First-principles data

Formula  Case  Method  Remark  Mixing energy relative to isostructural Bi$_{2}$Te$_{2}$Se and Bi$_{2}$S$_{2}$Se sheets [meV per atom]
Bi$_{6}$TeS$_{5}$Se$_{3}$  2D form  DFT-PBE  doubtful: the cell and its end members may not have kept one structure  -6.139